Calculated properties

Zr₅Fe₄Ag (P4/mmm, tetragonal) / r2SCAN / interband ε2 (3 eV): 17 / interband ε2 (5 eV): 9.9
Pd₅Pt₄Ag (P4/mmm, tetragonal) / r2SCAN / interband ε2 (0.5 eV): 124 / interband ε2 (0.75 eV): 65 / interband ε2 (1 eV): 47 / interband ε2 (1.25 eV): 37 / interband ε2 (1.5 eV): 31 / interband ε2 (2 eV): 18